TlGeF2Br (P21/m), two-dimensional crystal, 3-layer slab by HSE06 (remark: doubtful: the cell may not be fully relaxed) -> calculated band gap Eg 3.39 eV
BaCaCdAs2 (barium calcium cadmium arsenide) (Cmc21) by GGA-PBEsol -> calculated band gap Eg 0.70 eV
intermetallic MgPt3(1 1 1) (Pm-3m), 6.8 Å thick film by SCAN+rVV10 -> average DOS within approximately ±0.2 eV of the Fermi level 0.828 states/eV per atom
RbLiSnF6 (rubidium lithium tin fluoride) (P312), neutral interstitial H, cell size N_atoms = 27 by DD-RSH-CAM -> calculated E_LUMO − E_HOMO 5.652 eV, net spin magnetic moment per cell 1 μ_B, maximum local spin moment 0.183 μ_B
intermetallic Ba2YAg3Bi4 (P-4m2), neutral antisite Y on the Ba sublattice, 30 atoms per supercell, pure elements as reference by rev-vdW-DF2 (remark: doubtful: it includes the strain energy of another functional's geometry) -> defect formation energy 1.76 eV
intermetallic Ta2WMo8(0 0 1) (C2/m), 20.5 Å thick film by GGA-PBEsol -> work function Φ 3.88 eV
Sr3Al2Ge4 (strontium aluminum germanide) (C2/m), Zn substitutional on Al, substitution level 1/6 by GGA-PBEsol -> substitutional energy 0.22 eV
La4SOSe4 (Amm2) by BEEF-vdW -> 50th-percentile optical transition energy 4.986 eV
MgYRh (Pnma) by GGA-PBEsol -> min. optical phonon freq. at Γ (imag. as negative) 77.74 cm^-1
intermetallic Sc3Pt2, (10-10) surface slab, ca. 12 Å thick, outermost platinum exchanged for nickel by HSE06 -> average DOS within approximately ±0.2 eV of the Fermi level 0.587 states/eV per atom
ZrCoSi (zirconium cobalt silicide) (P21/m), Al substitutional on Si (next to 3 Co and 6 Zr), substitution level 1/12 by r²SCAN (remark: doubtful: the average over energy may be far from the value at the Fermi level itself, and can even change the other way) -> average DOS within approximately ±0.4 eV of the Fermi level 0.643 states/eV per atom
BaScAgS2Se (Cmcm) by HSE06 -> calculated widest gap in the density of states around EF 1.952 eV, calculated E_LUMO − E_HOMO 1.952 eV
Ga2Al3N3P2 (R3m), Si substitutional on P (next to 1 Al and 3 Ga), substitution level 1/8 by r²SCAN+SOC -> average DOS within approximately ±0.4 eV of the Fermi level 0.090 states/eV per atom
intermetallic Sc4Ru3Ga (R-3m) by SevenNet-l3i5 (machine-learned potential) -> GH 27.78 GPa, polycrystalline Young's modulus (Hill) 77.78 GPa, elastic stiffness coefficient c11 162.3 GPa, elastic stiffness coefficient c12 113.3 GPa, elastic stiffness coefficient c13 112.1 GPa, elastic stiffness coefficient c33 168.5 GPa
intermetallic TaW7 (P-4m2) by EAM (force field) -> volume per atom 16.8 Å³ per atom
SnSiC4N8 (P-43m) by LDA -> energy at which optical absorption first reaches 10 per micrometre 4.589 eV, reflectance at 589 nm 6.767 %, index of refraction at 589 nm 1.703, extinction coefficient k at 589 nm 0.000, index of refraction at 193 nm 0.956, extinction coefficient k at 193 nm 1.012
Ni3Si4 (nickel silicide) (R-3m), (11-20)-oriented surface, 3.6 Å thick film by HSE06 (remark: doubtful: it includes the strain energy of another functional's geometry) -> specific surface energy 1.59 J/m2
intermetallic Ag8In3 (C2/m) by PET-MAD-S 1.6 (machine-learned potential) -> formation enthalpy -0.04 eV atom⁻¹
InGa3Sb4 (indium gallium antimonide) (P3m1), neutral vacant Sb site (site 4 of 4), 32 atoms per supercell, pure elements as reference by PET-OMat-S (machine-learned potential) -> defect formation energy 1.66 eV
Nb8As3P5 (Pmm2) by optB86b-vdW -> average DOS within approximately ±0.4 eV of the Fermi level 0.295 states/eV per atom
intermetallic NiAu5In4(0 1 0) (C2/m), 8.0 Å thick film by GGA-PBEsol -> specific surface energy 0.83 J/m2
intermetallic BaSrPdAl(11-20) (R3m), 4.4 Å thick film by HSE03 -> work function Φ 2.48 eV
intermetallic LaAg4Zn (F-43m), Li substitutional on Ag, substitution level 1/16 by BEEF-vdW (remark: doubtful: it includes the strain energy of another functional's geometry) -> substitutional energy -0.43 eV
CsGeTaS5(0 1 0) (P-1), 13.2 Å thick film by r²SCAN -> specific surface energy 0.24 J/m2